Simulation summary

According to HSE06 with spin-orbit coupling where it matters, over all directions, Sn₃GeO₈ in Immm has a me* of 0.24 m0. At the r²SCAN+rVV10, without spin-orbit coupling, over all directions level, C2N2 in Pbca shows a me* of 2.29 m0. At the r²SCAN+rVV10 level, Zn₂SiO₄ phase III shows a me* of 0.38 m0. At the r²SCAN+rVV10 level, LiNbO3-type MgSnO₃ shows a me* of 0.33 m0.